DFT results

a Si vacancy near the interface of SiO2 on 4H-SiC(11-20), 2.2 Å into the 4H-SiC from interface 2, at a site bonded to 4 C / HISS (remark: one site in one model; one charge is only metastable; the defect moves or rebonds away from this site; includes a wider rearrangement of the stack; the same calculation in HSE06 missed its lab check) / transition level above valence band of 4H-SiC (-1/-2): 3.71 eV